crystal, symmetry, system, theory, remark, m_e* [m0]
InMg₂SbO₆, #146, -, HSE, -, 0.32
BiSr₂SbO₄BrCl, #6, at 8 GPa, MGGAC, -, 0.73
PtZr₂S₄Se₂, #8, -, r2SCAN+D3(BJ), doubtful, 0.67
urea phase IV (CH₄N₂O), -, -, rVV10, -, 0.84
CSe2, Pa-3, -, HSEsol, -, 1.57
MnCsBr₃, #221, -, GAM, -, 0.85
BiScBa₂O₆, #225, -, LAK, -, 0.54
BiAuO₂, #11, -, HSE06+D3(BJ), -, 0.32
C₂ZnN₂, #122, -, HSE06+D3, -, 2.79
SnPtO4, P2/m, -, r²SCAN, -, 0.64
ZrHf₃O₈, #65, -, r²SCAN, doubtful, 1.00
C₁₄H₈S₂, #14, -, r2SCAN+D3(BJ), -, 2.18